First-principles data

Crystal, Space group, Functional, Maximum atomic magnetic moment μ_max [μ_B], Magnetization [T], Energy of the lowest non-ferromagnetic order relative to the ferromagnetic state [meV per magnetic atom]
monoclinic LiNiRuO4, P2/m, r²SCAN+U, 1.61, 0.00, -100